Simulation summary

With DFT (PBEsol), we obtain for the close-packed A-type ledge, whose riser is a square microfacet, on the (111) face (titanium termination) of titanium nitride [Fm3̄m] (unreconstructed, one layer high, from the vicinal (335) surface with terraces 9.5 Å wide, second lowest-energy edge termination in PBEsol at midway chemical potentials, whose least coordinated atom is Ti with 3 neighbours, with 0.33 more N atoms per period than the crystal and its terraces would have) (remark: the same calculation in r2SCAN+rVV10 missed its lab check; the unreconstructed terrace may be unstable against steps) a step formation energy per period (chemical potentials midway between the pure elements' limits) of -402 meV, a step formation energy per length (chemical potentials midway between the pure elements' limits) of -135.0 meV/Å, a step formation energy per period (Ti-rich, at pure Ti's chemical potential) of 246 meV and a step formation energy per period (N-rich, at pure N's chemical potential) of -1050 meV.